First-principles data

Crystal, Symmetry, System, Functional, Remark, Formation energy [eV per atom]
monoclinic AsIn₄P₃, "Cc, #9", -, PET-OMAD-S (machine-learned potential), -, -0.20
orthorhombic Si₃Sn₂, "Imm2, #44", -, LDA, -, 0.14
monoclinic C₅GeSn₆, "Cm, #8", -, PET-OMat-S (machine-learned potential), -, 0.75
monoclinic Al₂As₅In₄Sb, "Cm, #8", -, SCAN, doubtful: it includes the strain energy of another functional's geometry, -0.36
Cu2V3TaO8, R-3m, -, PBE+U, -, -2.25
TiNbCrN3, P-3m1, P-3m1 order with 33% unlike pairs, PBEsol, -, -1.24
monoclinic CoHgO₄Pt₂, "P2/m, #10", -, LDA, doubtful: it includes the strain energy of another functional's geometry, -0.70
rhombohedral BiFeMnO₆Sr, "R3, #146", -, TPSS, doubtful: it includes the strain energy of another functional's geometry, -1.82
NiFe, Pm-3m, -, PBE, -, 0.08
monoclinic IrK₄O₆Ru, "C2, #5", -, SevenNet-l3i5 (machine-learned potential), -, -1.09
rhombohedral Se₂Te₃Zn₅, "R3m, #160", -, r²SCAN, -, -0.65
trigonal FePtSe₂, "P3̄m1, #164", -, MACE-MPA-0 (machine-learned potential), -, -0.05